Computed values

[RPBE//rev-vdW-DF2] O–P bond scission in PO* to give O* and P* on CsCl-structured RuSi(110) with mixed Ru/Si termination: reaction barrier measured from the adsorbed reactant = 0.96 eV
[rev-vdW-DF2] reaction Mo((CH3)3CN)2(N(CH3)2)2* → Mo((CH3)3CN)(N(CH3)2)2* + (CH3)3CN* on Mo(110) precovered with 4.6 H per nm², surface cell area 1.75 nm² (remark: this method missed its lab check on clean surfaces' barriers): reaction barrier measured from the adsorbed reactant = 0.51 eV, transition-state energy referenced to the vapor-phase reactant = -4.09 eV, change in transition-state energy from the clean surface, with both energies relative to the gas = 0.13 eV
[RPBE//rev-vdW-DF2] reaction ring-C6* → chain-C6* on Al-terminated θ-CuAl2(001), chain-C6: a chain of bare carbon atoms, ring-C6: a ring of bare carbon atoms (remark: the surface itself rearranges): reaction barrier measured from the adsorbed reactant = 1.23 eV
[rev-vdW-DF2] reaction Ir(cod)* → Ir* + cod* on Al/Ir-terminated IrAl(110), cod: 1,5-cyclooctadiene (remark: this method missed its lab check; a much lower path may exist; DFT didn't follow the whole path): reaction barrier measured from the adsorbed reactant = 2.52 eV
[rev-vdW-DF2] the reaction Mo(N(CH3)2)3* → Mo(N(CH3)2)2* + N(CH3)2* on Si-terminated Mo3Si(110) (remark: this method missed its lab check): reaction barrier measured from the adsorbed reactant = 0.42 eV
[rev-vdW-DF2] decomposition of surface-bound CHCO to surface-bound CHC and oxygen adatom on Ru(10-15) (remark: this method missed its lab check): reaction barrier measured from the adsorbed reactant = 0.64 eV
[rev-vdW-DF2] breakdown of CCHCHCHCCHC already adsorbed on rhodium (211) into CHCCHCHCHC* and adsorbed C (remark: this method missed its lab check): reaction barrier measured from the adsorbed reactant = 1.26 eV
[rev-vdW-DF2] splitting of chemisorbed SiBr2Cl2 into adsorbed SiBrCl2 and a bromine adatom on Si-terminated TaSi2(10-12) (remark: this method missed its lab check): reaction barrier measured from the adsorbed reactant = 0.36 eV, transition-state energy referenced to the vapor-phase reactant = -0.12 eV
[optB88-vdW//rev-vdW-DF2] surface reaction CCHCHCHC_ads → CCHCHCC_ads + H_ads on CoAl(110), Al/Co termination (remark: the same calculation in rev-vdW-DF2 missed its lab check): reaction barrier measured from the adsorbed reactant = 1.93 eV
[optB88-vdW//rev-vdW-DF2] the reaction SiH2F2* → SiHF2* + H* on Si/Ti-terminated C54-TiSi2(131) (axes a < b < c) (remark: the same calculation in rev-vdW-DF2 missed its lab check): reaction barrier measured from the adsorbed reactant = 0.01 eV, transition-state energy referenced to the vapor-phase reactant = -1.18 eV
[rev-vdW-DF2] the reaction Ti(C2H4)(CH3)Cl2* → Ti(CH3)Cl2* + C2H4* on Al-terminated Al3Ti(110) (remark: this method missed its lab check): reaction barrier measured from the adsorbed reactant = 0.56 eV
[optB88-vdW//rev-vdW-DF2] Ti(C2H5)Cl3* dissociation to Ti(C2H4)Cl3* + H* on the (110) face of the γ phase of TiAl, Al-terminated (remark: the same calculation in rev-vdW-DF2 missed its lab check; further bonds break past the saddle): reaction barrier measured from the adsorbed reactant = 0.89 eV